Within DFT-r2SCAN, Ga5 Pt2 (No. 15) is found to have a reflectance (450 nm) of 63 %, a reflectance (550 nm) of 62 %, a reflectance (633 nm) of 61 % and a reflectance (650 nm) of 61 %.

ordered Ba₀.₅Sr₀.₅Au₅ (No. 47) was studied in DFT-r2SCAN, where its reflectance (450 nm) equals 46 %, its reflectance (550 nm) equals 58 %, its reflectance (633 nm) equals 61 % and its reflectance (650 nm) equals 61 %.

Au2 Hf1 Zn3 (No. 191) was studied in DFT-r2SCAN, where its reflectance (450 nm) equals 47 %, its reflectance (550 nm) equals 50 %, its reflectance (633 nm) equals 56 % and its reflectance (650 nm) equals 57 %.

Sc2TiNbN4 (P2/m) was studied in DFT-r2SCAN, where its reflectance (450 nm) equals 20 %, its reflectance (550 nm) equals 52 %, its reflectance (633 nm) equals 71 % and its reflectance (650 nm) equals 73 %.

Mg1 Ni2 Y1 (No. 38) was studied in DFT-r2SCAN, where its reflectance (450 nm) equals 51 %, its reflectance (550 nm) equals 55 %, its reflectance (633 nm) equals 58 % and its reflectance (650 nm) equals 59 %.

Within DFT-r2SCAN, Cu4 La1 Si2 (No. 65) is found to have a reflectance (450 nm) of 49 %, a reflectance (550 nm) of 49 %, a reflectance (633 nm) of 51 % and a reflectance (650 nm) of 51 %.

Y3Cu2In4 (C2/m) was studied in DFT-r2SCAN, where its reflectance (450 nm) equals 44 %, its reflectance (550 nm) equals 46 %, its reflectance (633 nm) equals 50 % and its reflectance (650 nm) equals 52 %.

Nb5Se4 (I4/m) was studied in DFT-r2SCAN, where its reflectance (450 nm) equals 48 %, its reflectance (550 nm) equals 49 %, its reflectance (633 nm) equals 53 % and its reflectance (650 nm) equals 53 %.

Within DFT-r2SCAN, Ir1 Mg1 Pt1 Sc1 (No. 99) is found to have a reflectance (450 nm) of 48 %, a reflectance (550 nm) of 62 %, a reflectance (633 nm) of 68 % and a reflectance (650 nm) of 69 %.

ordered MgPdIn₀.₅Ga₀.₅ (No. 26) was studied in DFT-r2SCAN, where its reflectance (450 nm) equals 57 %, its reflectance (550 nm) equals 60 %, its reflectance (633 nm) equals 65 % and its reflectance (650 nm) equals 66 %.

Within r2SCAN+rVV10, Bi1 Sb2 Sc4 Te1 (No. 10) is found to have a reflectance (450 nm) of 42 %, a reflectance (550 nm) of 42 %, a reflectance (633 nm) of 40 % and a reflectance (650 nm) of 39 %.

Within DFT-r2SCAN, Al4 C6 Zr3 (No. 166) is found to have a reflectance (450 nm) of 31 %, a reflectance (550 nm) of 26 %, a reflectance (633 nm) of 29 % and a reflectance (650 nm) of 31 %.

ScIrGe (Pnma) was studied in DFT-r2SCAN, where its reflectance (450 nm) equals 45 %, its reflectance (550 nm) equals 45 %, its reflectance (633 nm) equals 47 % and its reflectance (650 nm) equals 47 %.

Al3 Cu2 Ni1 Sc1 Y2 (No. 38) was studied in DFT-r2SCAN, where its reflectance (450 nm) equals 51 %, its reflectance (550 nm) equals 53 %, its reflectance (633 nm) equals 54 % and its reflectance (650 nm) equals 53 %.

Within DFT-r2SCAN, Mn3 Ta2 Ti1 (No. 123) is found to have a reflectance (450 nm) of 59 %, a reflectance (550 nm) of 57 %, a reflectance (633 nm) of 55 % and a reflectance (650 nm) of 55 %.

Hf3 Pd2 Si3 (No. 63) was studied in DFT-r2SCAN, where its reflectance (450 nm) equals 49 %, its reflectance (550 nm) equals 49 %, its reflectance (633 nm) equals 53 % and its reflectance (650 nm) equals 53 %.

Zn2InGa2 (P4/mbm) was studied in DFT-r2SCAN, where its reflectance (450 nm) equals 93 %, its reflectance (550 nm) equals 93 %, its reflectance (633 nm) equals 93 % and its reflectance (650 nm) equals 93 %.

Within DFT-r2SCAN, Hf4 Ni15 Sn1 (No. 123) is found to have a reflectance (450 nm) of 55 %, a reflectance (550 nm) of 63 %, a reflectance (633 nm) of 60 % and a reflectance (650 nm) of 62 %.

TiNbPd2 (P4/mmm) was studied in DFT-r2SCAN, where its reflectance (450 nm) equals 48 %, its reflectance (550 nm) equals 55 %, its reflectance (633 nm) equals 65 % and its reflectance (650 nm) equals 66 %.

Within DFT-r2SCAN, MnNi3Al2 (P-3m1) is found to have a reflectance (450 nm) of 44 %, a reflectance (550 nm) of 52 %, a reflectance (633 nm) of 54 % and a reflectance (650 nm) of 54 %.

Within DFT-r2SCAN, Sc6Pt5Zn (Immm) is found to have a reflectance (450 nm) of 25 %, a reflectance (550 nm) of 43 %, a reflectance (633 nm) of 60 % and a reflectance (650 nm) of 62 %.

Within DFT-r2SCAN, B2 La3 Ni7 (No. 166) is found to have a reflectance (450 nm) of 57 %, a reflectance (550 nm) of 55 %, a reflectance (633 nm) of 54 % and a reflectance (650 nm) of 55 %.

La2Mg4PdAu (Amm2) was studied in DFT-r2SCAN, where its reflectance (450 nm) equals 62 %, its reflectance (550 nm) equals 64 %, its reflectance (633 nm) equals 64 % and its reflectance (650 nm) equals 64 %.

Ag1 Nb2 S4 (No. 156) was studied in r2SCAN+rVV10, where its reflectance (450 nm) equals 40 %, its reflectance (550 nm) equals 33 %, its reflectance (633 nm) equals 32 % and its reflectance (650 nm) equals 32 %.